antiferrodistortive strontium titanium oxide, substitutional C impurity at the O site (4-fold site), 1 out of 24 / SevenNet-l3i5 (machine-learned potential) / energy of substitution: 7.58 eV
Pd₁₃Cu₃ [Amm2], substitutional Pt impurity at the Pd site (site 3 of 7), 1 out of 26 / DFT-HSE06 / energy of substitution: -0.06 eV
Mg₂La₃Al₇ [R3̄m], substitutional Zn impurity at the Al site (7-fold site), 1 out of 28 / r²SCAN+D3(BJ) / energy of substitution: 0.04 eV
YRuP [P6̄2m], substitutional Ni impurity at the Ru site, 1 out of 9 / DFT-r2SCAN / energy of substitution: 0.48 eV
Ti₂Pt₂SSe₇ [P3m1], substitutional Cl impurity at the Se site (site 6 of 7), 1 out of 21 / r²SCAN+D3(BJ) / energy of substitution: -0.94 eV
Y₃Ni₂AuIn₃ [P31m], substitutional La impurity at the Y site, 1 out of 9 / r²SCAN+SOC / energy of substitution: 0.18 eV
FrKCl2 [R-3m], Ba substituting for K, 1 in 7 / DFT-PBEsol / energy of substitution: 0.31 eV
Ba₂Ag [P31m], substitutional Zn impurity at the Ag site (site 1 of 2), 1 out of 9 / MACE-MPA-0 (machine-learned potential) / energy of substitution: 0.23 eV
ZrSn2S3Se3 [P3m1], As substituting for S (site 3 of 3), 1 in 12 / DFT-r2SCAN (remark: doubtful: it includes the strain energy of another functional's geometry) / energy of substitution: 1.98 eV
Mg₄In₅Ga [P4/mmm], substitutional Cd impurity at the Ga site, 1 out of 4 / DFT-PBEsol (remark: doubtful) / energy of substitution: -0.04 eV
Sr₃Sc₂Cu₂O₅Se₂ [I4/mmm], substitutional Bi impurity at the Se site, 1 out of 4 / DFT-PBEsol / energy of substitution: 2.36 eV
Ti₃Pt₂Ga [P4/mmm], substitutional Ge impurity at the Ga site, 1 out of 4 / MACE-MPA-0 (machine-learned potential) / energy of substitution: -0.18 eV
TiAu₄Zn₃ [P4/mmm], substitutional Ni impurity at the Au site, 1 out of 16 / optB88-vdW (remark: doubtful: it includes the strain energy of another functional's geometry) / energy of substitution: 0.14 eV
W3GeSi5 [Fmm2], Bi substituting for Si (next to 1 Ge, 4 Si and 5 W), 1 in 15 / r²SCAN+D3(BJ) (remark: doubtful: it includes the strain energy of another functional's geometry) / energy of substitution: 4.49 eV
Sn₂S₃Se [P3m1], substitutional Te impurity at the S site (site 4 of 6), 1 out of 18 / rev-vdW-DF2 / energy of substitution: 0.82 eV
L12 TiPt3 [Pm-3m], Cr substituting for Ti, 1 in 8 / DFT-r2SCAN (remark: doubtful) / energy of substitution: 1.85 eV